Simulation summary

wurtzite GaN (P63mc), S on N's site next to Sn on Ga's site
functional: DFT-HSE06
transition level above valence band (+2/+1): 3.04 eV
transition level below conduction band (+2/+1): 0.15 eV